Simulation summary

crystal  space group  system  functional  remark  result
VNbTa3N5  P3m1  -  PBEsol+DMFT  -  largest lasting moment of a d shell in the paramagnet 0.054 μB; largest instantaneous moment of a d shell 1.687 μB; mass enhancement of the quasiparticles 1.122
TaNbAsP  Pmm2  -  PBEsol+DMFT  -  largest lasting moment of a d shell in the paramagnet 0.061 μB; largest instantaneous moment of a d shell 1.726 μB; mass enhancement of the quasiparticles 1.044
cubic perovskite CrBaO3  Pm-3m  -  PBEsol+DMFT  not the ground state  largest lasting moment of a d shell in the paramagnet 1.847 μB; largest instantaneous moment of a d shell 2.375 μB; mass enhancement of the quasiparticles 3.361
Sc2TiGeN  P4/mmm  -  PBEsol+DMFT  -  largest lasting moment of a d shell in the paramagnet 0.480 μB; largest instantaneous moment of a d shell 1.628 μB; mass enhancement of the quasiparticles 1.373
CuAlC4N4  P-43m  -  PBEsol+DMFT  -  largest lasting moment of a d shell in the paramagnet 0.000 μB; largest instantaneous moment of a d shell 0.354 μB
Mn4BC  I422  -  PBEsol+DMFT  -  largest lasting moment of a d shell in the paramagnet 0.473 μB; largest instantaneous moment of a d shell 2.000 μB; mass enhancement of the quasiparticles 1.576
Mo4ZnGeC2  P-6m2  -  PBEsol+DMFT  -  largest lasting moment of a d shell in the paramagnet 0.066 μB; largest instantaneous moment of a d shell 1.749 μB; mass enhancement of the quasiparticles 1.099
Ta2NbB4  Immm  -  PBEsol+DMFT  -  largest lasting moment of a d shell in the paramagnet 0.070 μB; largest instantaneous moment of a d shell 1.669 μB; mass enhancement of the quasiparticles 1.022
FeMn2Si3  Cmmm  -  PBEsol+DMFT  -  largest lasting moment of a d shell in the paramagnet 1.400 μB; largest instantaneous moment of a d shell 2.276 μB
RuCo2Si2  I4/mmm  -  PBEsol+DMFT  -  largest lasting moment of a d shell in the paramagnet 0.353 μB; largest instantaneous moment of a d shell 1.528 μB; mass enhancement of the quasiparticles 1.435
Fe2LaC2  I4/mmm  +4.5% (001) biaxial strain  PBEsol+DMFT  -  largest lasting moment of a d shell in the paramagnet 0.149 μB; largest instantaneous moment of a d shell 1.722 μB; mass enhancement of the quasiparticles 1.214
Al3Pd2PtZr3  P-62m  -  PBEsol+DMFT  -  largest lasting moment of a d shell in the paramagnet 0.019 μB; largest instantaneous moment of a d shell 0.820 μB; mass enhancement of the quasiparticles 1.004
ZrSiNbN3  P3m1  -  PBEsol+DMFT  -  largest lasting moment of a d shell in the paramagnet 0.099 μB; largest instantaneous moment of a d shell 1.613 μB; mass enhancement of the quasiparticles 1.058
CuAu-I-type MnIr  -  -  PBEsol+DMFT  -  largest lasting moment of a d shell in the paramagnet 3.046 μB; largest instantaneous moment of a d shell 3.344 μB
nickel(II) telluride (NiTe)  R-3m  uniaxially strained by -2% along [1-100]  PBEsol+DMFT  -  largest lasting moment of a d shell in the paramagnet 0.076 μB; largest instantaneous moment of a d shell 1.007 μB; mass enhancement of the quasiparticles 1.315
CrCo2  Immm  -  PBEsol+DMFT  -  largest lasting moment of a d shell in the paramagnet 0.321 μB; largest instantaneous moment of a d shell 2.029 μB; mass enhancement of the quasiparticles 1.575
D03 GaFe3  Fm-3m  at p = 6 GPa  PBEsol+DMFT  -  largest lasting moment of a d shell in the paramagnet 2.312 μB; largest instantaneous moment of a d shell 2.602 μB
Sr2CuO3  Immm  -  PBEsol+DMFT  -  largest lasting moment of a d shell in the paramagnet 0.145 μB; largest instantaneous moment of a d shell 0.760 μB; mass enhancement of the quasiparticles 1.623
Fe2Co3Sn  P-3m1  on the lattice of Fe2Co3Ge  PBEsol+DMFT  -  largest lasting moment of a d shell in the paramagnet 2.491 μB; largest instantaneous moment of a d shell 2.712 μB
Cr6ZnSi  P4/mmm  -  PBEsol+DMFT  -  largest lasting moment of a d shell in the paramagnet 1.274 μB; largest instantaneous moment of a d shell 2.463 μB; mass enhancement of the quasiparticles 2.381
W3Ti2CN4  P3m1  -  PBEsol+DMFT  -  largest lasting moment of a d shell in the paramagnet 0.188 μB; largest instantaneous moment of a d shell 1.437 μB; mass enhancement of the quasiparticles 1.132
PtRu  P4/mmm  -  PBEsol+DMFT  -  largest lasting moment of a d shell in the paramagnet 0.261 μB; largest instantaneous moment of a d shell 1.618 μB; mass enhancement of the quasiparticles 1.202
Pt3Ni  R-3m  -  PBEsol+DMFT  -  largest lasting moment of a d shell in the paramagnet 0.454 μB; largest instantaneous moment of a d shell 1.072 μB; mass enhancement of the quasiparticles 1.720
L12 Ni3Ge  Pm-3m  -  PBEsol+DMFT  -  largest lasting moment of a d shell in the paramagnet 0.085 μB; largest instantaneous moment of a d shell 1.005 μB; mass enhancement of the quasiparticles 1.560
VCuAs  P4/nmm  -  PBEsol+DMFT  -  largest lasting moment of a d shell in the paramagnet 0.283 μB; largest instantaneous moment of a d shell 1.846 μB; mass enhancement of the quasiparticles 1.272
CuCa2S3  Immm  -  PBEsol+DMFT  -  largest lasting moment of a d shell in the paramagnet 0.019 μB; largest instantaneous moment of a d shell 0.485 μB; mass enhancement of the quasiparticles 1.015
PdMo2Nb3  P4/mmm  -  PBEsol+DMFT  -  largest lasting moment of a d shell in the paramagnet 0.159 μB; largest instantaneous moment of a d shell 1.748 μB; mass enhancement of the quasiparticles 1.117
TiAu2  I4/mmm  +1.2% biaxial strain in the (100) plane  PBEsol+DMFT  -  largest lasting moment of a d shell in the paramagnet 0.428 μB; largest instantaneous moment of a d shell 1.688 μB; mass enhancement of the quasiparticles 1.493
LiTiIrSn  F-43m  on the lattice of LiHfIrSn  PBEsol+DMFT  -  largest lasting moment of a d shell in the paramagnet 0.042 μB; largest instantaneous moment of a d shell 1.610 μB
InPdAu2  I-4m2  -  PBEsol+DMFT  -  largest lasting moment of a d shell in the paramagnet 0.012 μB; largest instantaneous moment of a d shell 0.645 μB; mass enhancement of the quasiparticles 1.010
L12 Pt3Cr  Pm-3m  -  PBEsol+DMFT  -  largest lasting moment of a d shell in the paramagnet 3.512 μB; largest instantaneous moment of a d shell 3.758 μB
CuO  P42/mmc  -2.4% uniaxial strain along [001]  PBEsol+DMFT  -  largest lasting moment of a d shell in the paramagnet 0.825 μB; largest instantaneous moment of a d shell 0.935 μB